TPSS gives Bi2RuFeO6 (R3) (biaxial ε_∥ = +3%, (0001) plane) a magnetic moment per atom of 0.4 μB/atom. GGA-PBE gives ramsdellite MnO2 (biaxial ε_∥ = +1.5%, (001) plane) a magnetic moment per atom of 0.0 μB/atom. r²SCAN predicts that V4B6O15 (R3) has a magnetic moment per atom of 0.2 μB/atom. PBE+U gives Co11ZnO16 (P-4m2) a magnetic moment per atom of 0.1 μB/atom. vdW-DF-C09 gives ScLuTi2O6 (P-3m1) (biaxial ε_∥ = +1.6%, (10-10) plane) a magnetic moment per atom of 0.1 μB/atom. DFT-LDA gives SnFe3Ge2 (P-6m2) (ferromagnetic) a magnetic moment per atom of 0.8 μB/atom. r²SCAN predicts that HoAgTe2 (I41/amd) has a magnetic moment per atom of 1.0 μB/atom. GGA-PBE gives Ca2TiFeO6 (P4/mmm) a magnetic moment per atom of 0.3 μB/atom. GGA-PBE predicts that TiCo3 (I4/mmm) has a magnetic moment per atom of 0.7 μB/atom. DFT-LDA gives wurtzite CrSe a magnetic moment per atom of 2.0 μB/atom. GGA-PBE predicts that Cs2LiMnC6N6 (Fm-3m) (-3% uniaxial strain along [110], other dimensions held) has a magnetic moment per atom of 0.1 μB/atom. DFT-LDA predicts that Cu2Co2AsSb (P4mm) (uniaxial strain ε = +1.5% along [110]) has a magnetic moment per atom of 0.1 μB/atom. GGA-PBE predicts that Cr5ZnAs3 (P-3c1) has a magnetic moment per atom of 0.0 μB/atom. PBE+U predicts that Sr2Cr3O8 (C2/m) has a magnetic moment per atom of 0.5 μB/atom. WC gives TiFeCoCu (P4mm) a magnetic moment per atom of 0.7 μB/atom. GGA-PBEsol predicts that Co (Fd-3m) (remark: doubtful) has a magnetic moment per atom of 1.7 μB/atom. In experiments on Co (P63/mmc), the saturation moment per atom is 1.8 μB (saturation magnetization). PBE+U predicts that AgCuCrF6 (P4_2nm) has a magnetic moment per atom of 0.2 μB/atom. r²SCAN predicts that Rb2NaCr3F12 (R-3m) has a magnetic moment per atom of 0.5 μB/atom. DFT-LDA predicts that Cu2CoSnSe4 (Fmm2) (+1.5% uniaxial strain along [001]) has a magnetic moment per atom of 0.0 μB/atom. MS2 predicts that MnCoP (Pnma) has a magnetic moment per atom of 1.0 μB/atom. Measurements on MnCoP (Pnma) find a saturation moment per atom of 1 μB (approximate). LDA+U gives RbFeBr4 (P4/mmm) a magnetic moment per atom of 0.0 μB/atom. WC gives L10 NiPt (P4/mmm) a magnetic moment per atom of 0.5 μB/atom. In the lab, NiPt (disordered, Fm-3m) shows a saturation moment per atom of 0.25 μB (disordered, vibrating sample magnetometer). DFT-LDA gives CsCeO2 (P4/mmm) (uniaxial strain ε = +1% along [001]) a magnetic moment per atom of 0.1 μB/atom. DFT-LDA gives Hf2VCN2 (I4mm) (remark: not the ground state) a magnetic moment per atom of 0.0 μB/atom. GGA-PBEsol predicts that Cr2WMoN4 (Pmm2) (biaxial ε_∥ = +1.5%, (001) plane) has a magnetic moment per atom of 0.3 μB/atom. DFT-LDA gives CoCu (Pm-3m) a magnetic moment per atom of 0.8 μB/atom. PBE+D3(BJ) predicts that MnBi2Te4 (R-3m) (uniaxial strain ε = +1.5% along [11-20]) (remark: not the ground state) has a magnetic moment per atom of 0.7 μB/atom. GGA-PBEsol predicts that IrCo (R-3m) (-1.6% biaxial strain in the (0001) plane) has a magnetic moment per atom of 0.0 μB/atom. r²SCAN predicts that Ba2Ca2MnF10 (C2/m) has a magnetic moment per atom of 0.0 μB/atom. GGA-PBEsol gives MnAl2B6 (R-3m) a magnetic moment per atom of 0.1 μB/atom. GGA-PBE predicts that DyFePt4 (P-6m2) has a magnetic moment per atom of 1.3 μB/atom. optB88-vdW gives Co2AgCu (P-6m2) a magnetic moment per atom of 0.8 μB/atom.